Calculated properties

At the r²SCAN+rVV10 shifted to the HSE06 gap level, CdBr in C2/m, #12 shows a n∞ of 2.27, a high-frequency dielectric constant of 5.17, an index of refraction n for 589 nm light of 2.44, a static electronic birefringence of 0.277, a birefringence value (Δn) at λ = 589 nm of 0.406 and an Abbe number of 8.9. According to r2SCAN meta-GGA, Tb3Ir2Ge3 in Cmcm has a volume of 20.2 Å³/atom. According to r2SCAN meta-GGA, PtPdTc6 in P-6m2, #187 has a Pd-site Vzz of -1.43 ×10²¹ V/m², a ηQ(Pd) of 0.00, a Pd quadrupolar coupling magnitude of 22.8 MHz and a highest NQR transition frequency for Pd of 6.83 MHz. According to r²SCAN+rVV10, PbSrSiS4 in P21/m, #11 has a mh* (⊥ ab plane) of 0.94 mₑ, a mh* (∥ b) of 1.7 mₑ and a mh* along a of 4.7 mₑ.